First-principles data

H-covered Si(001)-2×1, band of the twist of SiH2 bonded to two Si (one mode per cell) at the reacting site before the step H* + H* → H2(g) (with both atoms from the first of two neighbouring top atoms that aren't dimerised (SiH-H and GeH-H); each site atom also has an outer H), 2.4 nm² cell; rev-vdW-DF2; ν̃_harm 580 cm-1
alpha-cristobalite SiO₂ (101) surface carrying 4.9 × 10¹⁴ single silanols/cm², band of the skeletal bend at C bonded to Mo and O (mixed with the skeletal bend at Mo bonded to five C and O; the 3rd highest in wavenumber of 4 such; one mode per cell) at the reacting site after the step Mo(CO)6 → Mo(CO)5* + CO, slab model with a cell area of 1.6 nm²; r2SCAN+rVV10 (remark: such values missed their lab check in r2SCAN+rVV10; the product may have lower forms); ν̃_harm 478 cm-1; harmonic band position after H → D exchange 478 cm-1